Computed values

Within HSE06+D3(BJ), a neutral As vacancy (VAs) (next to 4 Al) in GaAl2PAs2 (P3m1, #156) (24-atom cell) is found to have a theoretical widest gap near the Fermi level of 0.485 eV and a theoretical gap between filled and empty levels of 0.000 eV.